When Ti substituting for Co at the Σ5 (310)[001] symmetric tilt grain boundary in fluorite CoSi2 (one solute atom per 0.89 nm²) is calculated with r2SCAN meta-GGA (remark: not checked against measurements; a lower, rearranged form isn't counted; the solute relaxes over 1 Å off that site), the segregation energy from its most stable form, off the lattice sites beside an empty Co site, in bulk CoSi2 (negative if bound) (most stable site) is -1.92 eV.
We ran r2SCAN meta-GGA on substitutional Ti on the Co site at the coincidence-site interface of Si-terminated CoSi2(111) and Si-terminated 3C-SiC(111) (on the most strongly compressed Co site, 1.10 nm²/solute, 9:13 matched surface cells, rotated 13.9°, SiC strained by 1.5%/1.5%) (remark: not checked against measurements; an idealized interface, with no sites tried inside the SiC; may depend strongly on the coverage) and found that its segregation energy from its most stable form, off the lattice sites beside an empty Co site, in bulk CoSi2 (negative if bound) is 0.80 eV.